First-principles data

* the Σ3 (55-1)/(117)[1-10] asymmetric tilt grain boundary in rock-salt ZrN: PBEsol (remark: not checked against measurements; a lower structure may exist; the cut leaves faces that lie above the crystal's plain ones) work of separation 3.76 J/m²
* Σ13 (510)[001] symmetric tilt grain boundary in C11b WSi2: PBEsol (remark: not checked against measurements) work of separation 4.34 J/m²
* (101̄3) TB in WC-type MoP: r²SCAN (remark: not checked against measurements) work of separation 3.49 J/m²
* the (111)[1-10] symmetric tilt grain boundary in θ-CuAl2: RPBE (remark: not checked against measurements; a lower structure may exist) work of separation 1.80 J/m²